Within r2SCAN+rVV10, Cs2PbBr6 [P21/c] is found to have a volume of 38.9 Å³/atom.
Within DFT (r2SCAN), CaYAu [F-43m] is found to have a volume of 29.3 Å³/atom.